Relaxed structures from a DFT study of B on Si's site at the Frank partial of vacancy type in Si (Fd-3m)

They can include metastable forms and reference structures, such as a clean host or a free molecule. Learned potentials proposed many of the starting structures, and made any amorphous part.

The defect in the dipole's cell (BSi615, net moment 0.5 μB), relaxed in r2SCAN:
616
Lattice="21.269 -20.057 -2.2998 19.0102 20.057 1.6686 0 0 15.3992" pbc="T T T"
Si 31.859 -7.041 -0.557
Si 34.038 -6.043 -0.589
Si 34.047 -3.648 -0.614
Si 29.581 -3.118 -0.611
Si 36.283 -2.789 -0.623
Si 22.999 -13.38 -0.362
Si 23.028 -11.026 -0.366
Si 29.713 -10.581 -0.448
Si 25.255 -10.15 -0.396
Si 25.288 -7.789 -0.395
Si 20.734 -7.292 -0.356
Si 27.475 -6.777 -0.437
Si 27.503 -4.397 -0.42
Si 22.926 -4.204 -0.359
Si 18.6 -1.134 -0.359
Si 18.442 -17.278 -0.34
Si 20.715 -16.523 -0.347
Si 20.744 -14.172 -0.341
Si 16.184 -13.325 -0.303
Si 16.199 -10.963 -0.295
Si 18.48 -10.341 -0.329
Si 18.496 -8.022 -0.335
Si 14.015 -6.888 -0.293
Si 20.729 -4.984 -0.35
Si 14.035 -4.552 -0.329
Si 16.341 -4.171 -0.342
Si 22.756 -1.924 -0.27
Si 11.752 -9.732 -0.196
Si 11.724 -7.34 -0.164
Si 24.839 -1.043 -0.191
Si 7.359 -6.062 -0.085
Si 7.393 -3.641 -0.043
Si 9.663 -2.891 -0.047
Si 2.824 -0.382 0.042
Si 7.317 0.442 0.129
Si 24.729 1.231 0.111
Si 27.036 1.391 0.066
Si 9.553 -0.347 0.243
Si 30.727 0.367 1.082
Si 32.963 -0.425 1.192
Si 30.727 -3.871 1.319
Si 32.912 -2.86 1.308
Si 13.18 -1.368 1.275
Si 39.707 -0.382 1.303
Si 37.459 0.394 1.279
Si 30.718 -6.304 1.369
Si 15.458 -1.139 1.436
Si 30.618 2.9 1.37
Si 32.887 3.65 1.364
Si 32.921 6.068 1.406
Si 26.371 -13.247 1.536
Si 26.397 -10.868 1.524
Si 28.575 -9.863 1.483
Si 28.611 -7.47 1.477
Si 24.119 -7.131 1.537
Si 26.301 -3.847 1.526
Si 15.443 1.126 1.531
Si 28.534 7.319 1.486
Si 28.512 9.714 1.518
Si 21.865 -17.287 1.575
Si 24.123 -16.486 1.568
Si 17.32 -14.127 1.613
Si 24.144 -14.121 1.56
Si 19.597 -13.423 1.588
Si 19.623 -11.084 1.59
Si 21.876 -10.312 1.564
Si 15.109 -10.097 1.638
Si 21.894 -7.98 1.563
Si 15.109 -7.75 1.626
Si 17.4 -7.234 1.592
Si 17.43 -4.933 1.582
Si 24.118 -4.804 1.555
Si 19.649 -4.199 1.577
Si 12.965 -3.657 1.594
Si 19.64 -1.885 1.571
Si 21.775 -1.071 1.635
Si 17.553 1.947 1.607
Si 26.2 4.532 1.649
Si 26.239 6.868 1.613
Si 21.803 10.343 1.65
Si 24.082 10.97 1.616
Si 24.095 13.333 1.624
Si 12.834 -10.655 1.711
Si 26.062 -1.562 1.713
Si 21.964 1.247 1.695
Si 23.938 3.903 1.679
Si 17.367 4.226 1.681
Si 12.778 4.424 1.739
Si 19.571 4.993 1.674
Si 19.551 7.301 1.678
Si 14.995 7.808 1.715
Si 21.793 8.021 1.657
Si 15.024 10.168 1.715
Si 17.253 11.04 1.686
Si 17.282 13.392 1.682
Si 19.539 14.18 1.662
Si 19.567 16.532 1.668
Si 21.84 17.289 1.66
Si 8.412 -7.009 1.823
Si 10.656 -6.378 1.786
Si 10.662 -3.957 1.835
B 23.846 1.907 1.773
Si 12.803 6.803 1.754
Si 10.565 10.61 1.767
Si 3.979 -3.556 1.91
Si 6.25 -2.805 1.899
Si 3.998 2.804 1.943
Si 10.695 3.152 1.933
Si 6.233 3.667 1.934
Si 6.242 6.064 1.909
Si 8.419 7.068 1.876
Si 6.201 -0.389 2.028
Si 27.678 0.145 2.023
Si 3.963 0.408 1.979
Si 10.572 0.684 2.225
Si 29.709 -0.656 2.953
Si 12.614 -0.114 3.143
Si 34.081 0.403 3.143
Si 34.047 -3.647 3.236
Si 29.586 -3.122 3.238
Si 36.283 -2.789 3.228
Si 36.319 -0.395 3.192
Si 31.859 -7.04 3.293
Si 34.038 -6.042 3.261
Si 34.032 2.817 3.272
Si 36.302 3.566 3.261
Si 29.613 3.956 3.337
Si 31.863 7.012 3.347
Si 29.714 -10.581 3.402
Si 27.474 -6.775 3.415
Si 27.502 -4.393 3.428
Si 16.459 -1.901 3.379
Si 29.619 6.377 3.385
Si 18.442 -17.278 3.51
Si 20.715 -16.523 3.503
Si 20.743 -14.172 3.508
Si 22.999 -13.379 3.488
Si 16.184 -13.325 3.546
Si 23.028 -11.026 3.484
Si 18.48 -10.341 3.52
Si 25.255 -10.149 3.455
Si 18.496 -8.022 3.513
Si 25.288 -7.788 3.455
Si 20.733 -7.293 3.492
Si 20.728 -4.985 3.497
Si 14.036 -4.549 3.52
Si 16.343 -4.17 3.505
Si 22.924 -4.205 3.487
Si 22.758 -1.925 3.548
Si 18.6 -1.134 3.483
Si 18.595 1.166 3.516
Si 24.709 1.234 3.486
Si 14.236 1.586 3.451
Si 22.896 4.9 3.545
Si 25.174 7.758 3.542
Si 25.17 10.103 3.532
Si 27.444 10.656 3.459
Si 16.198 -10.963 3.555
Si 14.018 -6.884 3.556
Si 24.842 -1.045 3.611
Si 20.75 1.924 3.555
Si 27.306 3.668 3.563
Si 13.979 3.871 3.639
Si 20.662 4.23 3.599
Si 16.169 4.819 3.615
Si 16.162 7.146 3.632
Si 22.897 7.209 3.56
Si 18.39 7.99 3.606
Si 18.405 10.323 3.606
Si 13.883 10.889 3.645
Si 20.661 11.087 3.58
Si 13.909 13.266 3.634
Si 20.685 13.429 3.582
Si 16.138 14.136 3.61
Si 22.961 14.136 3.557
Si 16.158 16.499 3.602
Si 18.417 17.297 3.596
Si 11.759 -9.724 3.653
Si 11.728 -7.334 3.685
Si 11.668 7.5 3.691
Si 11.703 9.891 3.686
Si 7.359 -6.062 3.764
Si 7.393 -3.641 3.806
Si 9.663 -2.89 3.802
Si 9.56 6.334 3.8
Si 2.824 -0.382 3.892
Si 0.576 0.392 3.868
Si 27.006 1.393 3.851
Si 7.369 2.881 3.863
Si 9.55 3.9 3.851
Si 7.317 0.442 3.979
Si 9.554 -0.346 4.093
Si 30.73 0.37 4.929
Si 32.965 -0.424 5.043
Si 13.183 -1.366 5.125
Si 37.459 0.393 5.129
Si 30.719 -6.304 5.22
Si 30.728 -3.872 5.17
Si 32.912 -2.86 5.158
Si 39.707 -0.383 5.153
Si 30.619 2.902 5.219
Si 32.887 3.651 5.214
Si 28.575 -9.863 5.333
Si 28.611 -7.471 5.327
Si 15.462 -1.138 5.283
Si 32.92 6.069 5.255
Si 28.552 7.34 5.334
Si 21.865 -17.287 5.425
Si 24.123 -16.486 5.418
Si 24.144 -14.121 5.41
Si 19.597 -13.422 5.438
Si 26.371 -13.247 5.386
Si 19.623 -11.083 5.44
Si 26.397 -10.868 5.374
Si 21.876 -10.31 5.413
Si 21.895 -7.977 5.412
Si 17.395 -7.243 5.441
Si 24.119 -7.126 5.386
Si 17.418 -4.945 5.431
Si 24.116 -4.797 5.402
Si 19.635 -4.223 5.426
Si 26.292 -3.822 5.366
Si 12.968 -3.655 5.443
Si 19.614 -1.917 5.417
Si 15.46 1.128 5.372
Si 17.575 1.947 5.44
Si 28.52 9.729 5.367
Si 17.32 -14.126 5.463
Si 15.108 -10.099 5.488
Si 15.105 -7.754 5.476
Si 26.038 -1.529 5.543
Si 21.755 -1.14 5.473
Si 21.713 1.165 5.526
Si 23.872 1.892 5.538
Si 17.364 4.223 5.529
Si 23.937 4.17 5.505
Si 26.243 4.558 5.492
Si 19.564 4.999 5.52
Si 26.262 6.892 5.462
Si 19.551 7.304 5.526
Si 21.798 8.007 5.491
Si 21.805 10.332 5.493
Si 17.254 11.04 5.536
Si 24.082 10.969 5.464
Si 24.094 13.332 5.474
Si 17.282 13.392 5.532
Si 19.539 14.18 5.512
Si 19.567 16.532 5.518
Si 21.84 17.289 5.51
Si 12.835 -10.653 5.561
Si 10.658 -6.375 5.636
Si 12.779 4.425 5.589
Si 12.804 6.803 5.604
Si 14.995 7.808 5.564
Si 15.024 10.168 5.565
Si 10.565 10.61 5.617
Si 8.414 -7.005 5.673
Si 10.664 -3.954 5.685
Si 6.25 -2.805 5.749
Si 8.419 7.068 5.726
Si 3.979 -3.557 5.76
Si 27.652 0.168 5.842
Si 3.963 0.408 5.829
Si 3.998 2.803 5.793
Si 10.695 3.152 5.783
Si 6.233 3.667 5.784
Si 6.242 6.064 5.759
Si 6.202 -0.389 5.878
Si 10.575 0.684 6.075
Si 29.691 -0.649 6.785
Si 36.32 -0.395 7.042
Si 12.62 -0.11 6.991
Si 34.083 0.404 6.993
Si 31.859 -7.041 7.143
Si 34.038 -6.042 7.111
Si 34.047 -3.647 7.086
Si 29.578 -3.117 7.084
Si 36.283 -2.789 7.077
Si 34.032 2.818 7.122
Si 36.302 3.567 7.11
Si 16.457 -1.901 7.23
Si 29.619 3.966 7.185
Si 29.623 6.386 7.235
Si 31.867 7.014 7.197
Si 22.998 -13.379 7.338
Si 23.028 -11.025 7.333
Si 29.713 -10.58 7.253
Si 25.255 -10.147 7.304
Si 25.286 -7.786 7.304
Si 20.734 -7.295 7.343
Si 27.471 -6.767 7.259
Si 20.726 -4.988 7.348
Si 27.494 -4.384 7.269
Si 22.924 -4.207 7.338
Si 18.599 -1.135 7.333
Si 14.246 1.587 7.294
Si 27.446 10.661 7.31
Si 18.442 -17.278 7.36
Si 20.715 -16.523 7.352
Si 20.743 -14.172 7.358
Si 16.185 -13.325 7.396
Si 16.198 -10.963 7.405
Si 18.48 -10.342 7.37
Si 18.495 -8.023 7.364
Si 14.017 -6.884 7.406
Si 14.035 -4.549 7.37
Si 16.341 -4.171 7.356
Si 22.749 -1.926 7.409
Si 18.558 1.166 7.383
Si 20.702 1.934 7.448
Si 27.313 3.676 7.423
Si 20.652 4.24 7.446
Si 22.874 4.945 7.436
Si 22.89 7.245 7.426
Si 25.178 7.763 7.393
Si 25.172 10.108 7.382
Si 20.663 11.082 7.425
Si 20.687 13.425 7.429
Si 22.962 14.135 7.407
Si 18.418 17.295 7.446
Si 11.759 -9.722 7.504
Si 11.728 -7.333 7.536
Si 24.855 -1.101 7.483
Si 24.829 1.167 7.541
Si 13.98 3.87 7.488
Si 16.169 4.818 7.464
Si 16.164 7.145 7.48
Si 11.669 7.5 7.541
Si 18.391 7.991 7.456
Si 11.703 9.891 7.536
Si 18.406 10.323 7.456
Si 13.884 10.889 7.496
Si 13.909 13.266 7.484
Si 16.138 14.135 7.46
Si 16.158 16.499 7.452
Si 7.36 -6.061 7.615
Si 7.394 -3.64 7.656
Si 9.664 -2.889 7.652
Si 2.824 -0.383 7.742
Si 0.576 0.392 7.718
Si 27.105 1.388 7.735
Si 7.369 2.881 7.713
Si 9.55 3.9 7.701
Si 9.56 6.334 7.651
Si 7.318 0.442 7.829
Si 9.556 -0.347 7.942
Si 30.722 0.367 8.773
Si 32.96 -0.423 8.889
Si 30.724 -3.87 9.016
Si 32.91 -2.859 9.006
Si 13.183 -1.364 8.976
Si 39.706 -0.382 9.003
Si 37.458 0.394 8.98
Si 30.717 -6.302 9.067
Si 15.462 -1.138 9.136
Si 30.617 2.903 9.068
Si 32.887 3.651 9.064
Si 32.921 6.07 9.106
Si 26.371 -13.245 9.236
Si 26.397 -10.866 9.224
Si 28.573 -9.857 9.182
Si 28.606 -7.462 9.176
Si 24.12 -7.127 9.237
Si 26.302 -3.843 9.228
Si 15.444 1.128 9.231
Si 28.554 7.343 9.185
Si 28.521 9.732 9.217
Si 21.865 -17.286 9.274
Si 24.123 -16.485 9.267
Si 17.319 -14.127 9.313
Si 24.144 -14.12 9.26
Si 19.596 -13.423 9.288
Si 19.623 -11.083 9.29
Si 21.876 -10.311 9.263
Si 15.108 -10.1 9.338
Si 21.895 -7.978 9.263
Si 15.105 -7.755 9.326
Si 17.394 -7.244 9.292
Si 17.416 -4.946 9.282
Si 24.117 -4.799 9.255
Si 19.634 -4.225 9.277
Si 12.967 -3.654 9.293
Si 19.607 -1.918 9.27
Si 21.749 -1.146 9.334
Si 17.553 1.948 9.308
Si 26.264 6.898 9.314
Si 24.083 10.971 9.315
Si 24.096 13.334 9.324
Si 12.834 -10.654 9.411
Si 26.059 -1.555 9.415
Si 21.708 1.155 9.388
Si 17.361 4.226 9.381
Si 23.945 4.182 9.368
Si 12.78 4.422 9.439
Si 26.25 4.564 9.35
Si 19.562 5.002 9.374
Si 19.55 7.308 9.378
Si 14.997 7.806 9.414
Si 21.791 8.025 9.357
Si 15.025 10.166 9.415
Si 21.803 10.345 9.35
Si 17.255 11.039 9.386
Si 17.283 13.391 9.382
Si 19.541 14.175 9.362
Si 19.568 16.529 9.368
Si 21.84 17.288 9.36
Si 8.414 -7.006 9.524
Si 10.658 -6.375 9.486
Si 10.663 -3.954 9.535
Si 23.854 1.91 9.482
Si 12.805 6.801 9.453
Si 10.565 10.61 9.467
Si 3.98 -3.557 9.61
Si 6.25 -2.806 9.599
Si 3.998 2.803 9.643
Si 10.696 3.151 9.633
Si 6.233 3.667 9.634
Si 6.242 6.064 9.609
Si 8.419 7.069 9.577
Si 6.202 -0.39 9.728
Si 27.676 0.145 9.722
Si 3.963 0.408 9.678
Si 10.575 0.683 9.926
Si 29.711 -0.659 10.647
Si 12.618 -0.113 10.846
Si 34.076 0.403 10.843
Si 34.045 -3.647 10.934
Si 29.585 -3.123 10.938
Si 36.282 -2.789 10.927
Si 36.316 -0.395 10.892
Si 31.857 -7.039 10.991
Si 34.038 -6.042 10.96
Si 34.031 2.817 10.972
Si 36.302 3.566 10.96
Si 29.618 3.966 11.036
Si 31.867 7.014 11.047
Si 29.713 -10.58 11.099
Si 27.473 -6.769 11.118
Si 27.497 -4.385 11.137
Si 16.457 -1.901 11.083
Si 29.623 6.385 11.085
Si 18.442 -17.278 11.21
Si 20.715 -16.523 11.202
Si 20.743 -14.172 11.208
Si 22.999 -13.379 11.188
Si 16.184 -13.326 11.247
Si 23.028 -11.025 11.184
Si 18.479 -10.342 11.22
Si 25.255 -10.147 11.154
Si 18.495 -8.023 11.214
Si 25.287 -7.786 11.155
Si 20.733 -7.295 11.193
Si 20.726 -4.988 11.199
Si 14.035 -4.55 11.22
Si 16.34 -4.171 11.207
Si 22.924 -4.206 11.19
Si 18.599 -1.135 11.189
Si 18.558 1.166 11.24
Si 14.243 1.586 11.158
Si 25.177 7.763 11.246
Si 25.172 10.108 11.233
Si 27.446 10.661 11.161
Si 16.198 -10.964 11.255
Si 14.017 -6.885 11.256
Si 22.748 -1.926 11.269
Si 24.854 -1.101 11.337
Si 20.703 1.933 11.309
Si 27.313 3.677 11.28
Si 13.979 3.87 11.341
Si 20.653 4.239 11.296
Si 16.169 4.818 11.318
Si 22.875 4.945 11.299
Si 16.163 7.145 11.333
Si 22.89 7.245 11.282
Si 18.391 7.991 11.31
Si 18.406 10.323 11.307
Si 13.884 10.889 11.345
Si 20.663 11.082 11.285
Si 13.909 13.266 11.333
Si 20.687 13.425 11.284
Si 16.138 14.135 11.31
Si 22.962 14.135 11.258
Si 16.158 16.499 11.302
Si 18.417 17.296 11.295
Si 11.758 -9.725 11.354
Si 11.727 -7.335 11.386
Si 11.669 7.499 11.39
Si 11.703 9.89 11.385
Si 7.359 -6.062 11.466
Si 7.394 -3.641 11.507
Si 9.663 -2.891 11.503
Si 24.827 1.165 11.468
Si 9.561 6.333 11.499
Si 2.824 -0.382 11.591
Si 0.576 0.392 11.567
Si 27.105 1.389 11.595
Si 7.369 2.88 11.562
Si 9.55 3.9 11.55
Si 7.317 0.442 11.678
Si 9.554 -0.347 11.792
Si 30.723 0.366 12.632
Si 32.96 -0.425 12.744
Si 13.183 -1.368 12.827
Si 37.458 0.394 12.828
Si 30.718 -6.304 12.919
Si 30.727 -3.872 12.871
Si 32.911 -2.861 12.858
Si 39.706 -0.382 12.852
Si 30.618 2.9 12.918
Si 32.887 3.65 12.914
Si 28.576 -9.864 13.031
Si 28.612 -7.472 13.026
Si 15.461 -1.139 12.988
Si 32.92 6.069 12.956
Si 28.551 7.338 13.036
Si 21.865 -17.287 13.124
Si 24.123 -16.486 13.117
Si 24.144 -14.121 13.109
Si 19.597 -13.422 13.138
Si 26.371 -13.247 13.085
Si 19.623 -11.083 13.14
Si 26.397 -10.868 13.073
Si 21.876 -10.31 13.114
Si 21.895 -7.977 13.114
Si 17.394 -7.244 13.142
Si 24.12 -7.126 13.088
Si 17.417 -4.945 13.133
Si 24.117 -4.797 13.107
Si 19.635 -4.223 13.128
Si 26.294 -3.826 13.089
Si 12.967 -3.657 13.144
Si 19.614 -1.916 13.124
Si 15.457 1.127 13.089
Si 28.52 9.728 13.068
Si 17.32 -14.126 13.163
Si 15.106 -10.101 13.188
Si 15.104 -7.756 13.176
Si 21.754 -1.138 13.195
Si 17.572 1.946 13.175
Si 17.364 4.223 13.233
Si 23.938 4.166 13.232
Si 26.243 4.558 13.208
Si 19.565 4.997 13.229
Si 26.261 6.892 13.166
Si 19.551 7.303 13.23
Si 21.798 8.005 13.224
Si 21.805 10.331 13.207
Si 17.254 11.04 13.237
Si 24.082 10.969 13.167
Si 24.094 13.332 13.174
Si 17.282 13.392 13.232
Si 19.539 14.18 13.212
Si 19.567 16.532 13.217
Si 21.84 17.289 13.21
Si 12.832 -10.658 13.261
Si 10.657 -6.378 13.336
Si 26.035 -1.535 13.286
Si 21.715 1.166 13.251
Si 12.778 4.424 13.289
Si 12.804 6.803 13.303
Si 14.995 7.808 13.264
Si 15.024 10.168 13.264
Si 10.565 10.611 13.316
Si 8.413 -7.009 13.374
Si 10.663 -3.956 13.385
Si 6.25 -2.805 13.449
Si 23.871 1.892 13.424
Si 8.419 7.069 13.424
Si 3.979 -3.556 13.459
Si 3.963 0.408 13.528
Si 3.998 2.804 13.492
Si 10.695 3.151 13.483
Si 6.233 3.667 13.483
Si 6.242 6.064 13.458
Si 6.201 -0.389 13.578
Si 27.647 0.163 13.596
Si 10.572 0.684 13.774
Si 29.692 -0.647 14.503
Si 36.319 -0.395 14.742
Si 12.614 -0.114 14.693
Si 34.081 0.403 14.693
Si 34.032 2.817 14.822
Si 36.302 3.566 14.81
Si 16.458 -1.901 14.933
Si 29.614 3.955 14.885
Si 29.618 6.375 14.936
Si 31.862 7.01 14.898
Si 14.235 1.586 15.001
Si 27.444 10.656 15.011
Si 18.595 1.166 15.105
Si 27.309 3.669 15.137
Si 20.665 4.228 15.144
Si 22.897 7.204 15.148
Si 25.173 7.758 15.097
Si 25.169 10.104 15.083
Si 20.66 11.088 15.131
Si 20.685 13.429 15.131
Si 22.961 14.136 15.107
Si 18.417 17.297 15.145
Si 20.751 1.922 15.206
Si 13.979 3.871 15.189
Si 16.17 4.819 15.167
Si 22.901 4.894 15.197
Si 16.162 7.146 15.182
Si 11.668 7.5 15.24
Si 18.39 7.99 15.159
Si 11.702 9.891 15.235
Si 18.405 10.323 15.157
Si 13.883 10.89 15.194
Si 13.908 13.267 15.182
Si 16.137 14.136 15.159
Si 16.158 16.5 15.151
Si 9.56 6.334 15.349
Si 0.576 0.392 15.417
Si 7.368 2.881 15.412
Si 9.549 3.901 15.4
